Simulation summary

AlH3(N(CH3)3) adsorbed on Ru(0001) precovered with 5.9 Cl per nm², 1.02 nm² cell by optB88-vdW//rev-vdW-DF2 (remark: the same calculation in rev-vdW-DF2 missed its lab check on clean surfaces; it may split as it lands) -> E_ads − E_ads(clean surface), positive if weaker 0.50 eV
MoH2Cp2 adsorbed on Mo(110) precovered with 1.1 (Cp) per nm², 1.75 nm² cell by optB88-vdW//rev-vdW-DF2 (remark: the same calculation in rev-vdW-DF2 missed its lab check on clean surfaces; an adsorbate's ring lies on the surface, and has nearly left its metal; it may split as it lands; an adsorbed state may be short-lived) -> E_ads − E_ads(clean surface), positive if weaker 0.29 eV